DFT results

When the Nb3PdS6 (11-20) surface [R-3, no. 148] (5.8 Å slab) is calculated with DFT-PBEsol, the computed electronic band gap is 0.00 eV.
We ran r²SCAN+SOC on the BaAg2 (11-20) surface [P6/mmm, no. 191] (14.4 Å slab) and found that its computed electronic band gap is 0.00 eV.
We ran DFT-r2SCAN on MnSbSe2Br [Pnma, no. 62] (remark: not the ground state) and found that its computed electronic band gap is 1.07 eV.
We ran HSE12s on the SrCa4Mg (110) surface [P4/mmm, no. 123] (8.5 Å slab) and found that its computed electronic band gap is 0.00 eV.
We ran r²SCAN+SOC on the Y2ZnIn (110) surface [P4/mmm, no. 123] (12.7 Å slab) and found that its computed electronic band gap is 0.00 eV.
We ran DFT-r2SCAN on the Ba2MgSn6 (11-20) surface [P-3m1, no. 164] (13.9 Å slab) and found that its computed electronic band gap is 0.00 eV.
We ran DFT-PBEsol on the PdNi2Sn4 (110) surface [C2/m, no. 12] (3.9 Å slab) and found that its computed electronic band gap is 0.00 eV.
We ran rev-vdW-DF2 on the LaIrRhAs2 (100) surface [P4/nmm, no. 129] (6.5 Å slab) and found that its computed electronic band gap is 0.00 eV.